DFT results

With r2SCAN+rVV10//rev-vdW-DF2, we obtain for the reaction Ta(NH)Cl5* → Ta(HCl)NCl4* on N-terminated ε-TaN(10-11) (remark: the same calculation in rev-vdW-DF2 missed its lab check; the path may rise further; only an estimate, as no saddle converged; the top lies below the separated reactants or products) an intrinsic activation energy of the surface step, from the adsorbed reactant of 0.64 eV. With rev-vdW-DF2, we obtain for SiFI_ad → SiF_ad + I_ad on IrSi (011) (Si-terminated, axes b < a < c) (remark: this method missed its lab check; the saddle has no imaginary mode on a rigid slab) an intrinsic activation energy of the surface step, from the adsorbed reactant of 0.47 eV. With r2SCAN+rVV10//rev-vdW-DF2, we obtain for TaF4* → TaF3* + F* on the Al-terminated Al3Ta(110) surface (remark: the same calculation in rev-vdW-DF2 missed its lab check) an intrinsic activation energy of the surface step, from the adsorbed reactant of 0.60 eV. Calculations on the reaction SiH3OC(CH3)(CHC(CH3)(O))* → SiH2OC(CH3)(CHC(CH3)(O))* + H* on Mo(110) with RPBE//rev-vdW-DF2 (remark: a lower, chelated state may have been missed; it probably has a faster way to split) yield an intrinsic activation energy of the surface step, from the adsorbed reactant of 0.05 eV. With rev-vdW-DF2, we obtain for the reaction Al(C2H5)3* → Al(C2H5)2* + C2H5* on Al-terminated RuAl(100) precovered with 4.7 C2H5 per nm² (surface cell area 1.07 nm²) (remark: this method missed its lab check on clean surfaces' barriers; the barrier may be too high, as the path starts above the reactants' lowest state; the layer rearranges into a higher form than its reference, and a lower one may exist) an intrinsic activation energy of the surface step, from the adsorbed reactant of 1.59 eV and a transition-state energy referenced to the vapour-phase reactant of 0.90 eV. Calculations on the reaction (Cp)* → cyclo[CCHCHCHCH]* + H* on Si-terminated CoSi2(111) precovered with 2.0 Co(Cp) per nm² (1.49 nm² cell) with rev-vdW-DF2 (remark: this method missed its lab check on clean surfaces' barriers) yield an intrinsic activation energy of the surface step, from the adsorbed reactant of 0.47 eV and an activation energy of the reverse reaction from the separately adsorbed products of 0.71 eV. Calculations on the CH3CCH* → CH3CC* + H* step on ruthenium/silicon-terminated CsCl-type RuSi(110) with r2SCAN+rVV10//rev-vdW-DF2 (remark: the same calculation in rev-vdW-DF2 missed its lab check) yield an intrinsic activation energy of the surface step, from the adsorbed reactant of 0.91 eV and a transition-state energy referenced to the vapour-phase reactant of -0.98 eV. With r2SCAN+rVV10//rev-vdW-DF2, we obtain for the surface reaction CH3CH2I_ads → CH2CH2I_ads + H_ads on single-crystal Ru(0001) (remark: the same calculation in rev-vdW-DF2 missed its lab check; the saddle is mainly another motion than the bond's breaking; a reactant or product has no intact minimum; further bonds break past the saddle) an intrinsic activation energy of the surface step, from the adsorbed reactant of 0.13 eV and a transition-state energy referenced to the vapour-phase reactant of -1.51 eV. Calculations on the RhCl(CO)* fragmentation step giving RhCl* + CO* on a RhAl(110) slab with an Al/Rh mixed termination with RPBE//rev-vdW-DF2 yield an intrinsic activation energy of the surface step, from the adsorbed reactant of 0.93 eV. With optB88-vdW//rev-vdW-DF2, we obtain for the surface step SiH3OC(CH3)(CHC(CH3)(O))* → SiH2OC(CH3)(CHC(CH3)(O))* + H* on the Pt(111) surface (remark: the same calculation in rev-vdW-DF2 missed its lab check; a lower, chelated state may have been missed; it probably has a faster way to split; the saddle is mainly another motion than the bond's breaking) an intrinsic activation energy of the surface step, from the adsorbed reactant of 0.03 eV. Calculations on the reaction CH3C(N)NCHO* → CH3C(N)NCO* + H* on Cu(111) with r2SCAN+rVV10//rev-vdW-DF2 (remark: the same calculation in rev-vdW-DF2 missed its lab check) yield an intrinsic activation energy of the surface step, from the adsorbed reactant of 1.23 eV. Calculations on Cl transfer from adsorbed SiH2Cl to the Mo/Si-terminated tetragonal MoSi2(110) surface to give SiH2* and Cl* with r2SCAN+rVV10//rev-vdW-DF2 (remark: the same calculation in rev-vdW-DF2 missed its lab check) yield an intrinsic activation energy of the surface step, from the adsorbed reactant of 0.07 eV. Calculations on the reaction Rh(C2H4)2(Cp)* → Rh(cyclo[CCHCHCHCH])(C2H4)2* + H* on Rh(111) with optB88-vdW//rev-vdW-DF2 (remark: the same calculation in rev-vdW-DF2 missed its lab check) yield an intrinsic activation energy of the surface step, from the adsorbed reactant of 0.60 eV and a transition-state energy referenced to the vapour-phase reactant of -0.78 eV. Calculations on dissociation of adsorbed SiI2OC(CH3)(CHC(CH3)(O)) into adsorbed acetylacetonate (acac) and adsorbed SiI2 on the Co/Si-terminated (100) surface of CoSi (acac: acetylacetonate) with rev-vdW-DF2 (remark: this method missed its lab check; an adsorbate has partly split; the barrier may be too low, as DFT didn't follow the whole path) yield an intrinsic activation energy of the surface step, from the adsorbed reactant of 0.62 eV. Calculations on the surface reaction WCl(ads) → W(ads) + Cl(ads) on Si-terminated t-WSi2(112), t = tetragonal with rev-vdW-DF2 (remark: this method missed its lab check) yield an intrinsic activation energy of the surface step, from the adsorbed reactant of 1.38 eV. Calculations on H–P bond cleavage in adsorbed PH, leaving H* and P*, on IrAl(110) with mixed Al/Ir termination with r2SCAN+rVV10//rev-vdW-DF2 (remark: the same calculation in rev-vdW-DF2 missed its lab check; the saddle is mainly another motion than the bond's breaking) yield an intrinsic activation energy of the surface step, from the adsorbed reactant of 0.55 eV.